Calculated properties

[r²SCAN] NiZn3 [Fm-3m, #225]: net spin moment = 0.00 μB/atom
[r2SCAN+rVV10] Pb3V2O8 (lead(II) orthovanadate) [C2/c, #15]: net spin moment = 0.00 μB/atom
[rev-vdW-DF2] As2Te2Se [R-3m, #166]: net spin moment = 0.00 μB/atom
[r2SCAN+rVV10] Nb3RhH [P4_2/mmc, #131]: net spin moment = 0.00 μB/atom
[r2SCAN+U] ZnFe6O7 [C2]: net spin moment = 0.00 μB/atom
[PBE] TiMoB2 [Pmc2_1, #26]: net spin moment = 0.00 μB/atom
[r2SCAN+rVV10] NiGeSe [Pmn2_1, #31]: net spin moment = 0.00 μB/atom
[r²SCAN] RaNbO3F [Cmc2_1, #36]: net spin moment = 0.00 μB/atom
[HSE06] YZr2TaO8 [P2/c, #13]: net spin moment = 0.00 μB/atom
[r²SCAN] ordered ZnSe0.25S0.75 [P-43m, #215]: net spin moment = 0.00 μB/atom
[r²SCAN] Ca3Cd2N [P-3m1, #164]: net spin moment = 0.00 μB/atom
[r2SCAN+rVV10] TlScTe2 [R-3m, #166]: net spin moment = 0.00 μB/atom
[PBEsol] Rh2BeH2 [I4/mmm]: net spin moment = 0.00 μB/atom
[r2SCAN+rVV10] hexagonal lithium iodide: net spin moment = 0.00 μB/atom
[r²SCAN] Sc3WC4 [I4/mmm, #139]: net spin moment = 0.00 μB/atom
[r²SCAN] MgNiZnAl [F-43m]: net spin moment = 0.00 μB/atom